| Formula | System | Theory | Theoretical energy gap (at the transition state) [eV] |
|---|---|---|---|
| ZrO₂ (polar orthorhombic Pca2₁) doped with Ba on 3.12% of the cation sublattice and charge-balanced by vacancies on 1.56% of O sites | film orientation (111), biaxial strain -3%, one Zr₃₁BaO₆₃ SQS, switching path: uniform, via Pbcm, oxygen through the cation planes | HSE06 on r2SCAN+rVV10 geometries | 5.0 |